Task: estimate the r²SCAN result for HfTiN2 (space group P63/mmc).
Answer: density 9.88 g/cm³, energy above competing phases 51 meV/atom, cohesive energy 7.03 eV/atom and states at Fermi level 0.03 per eV per atom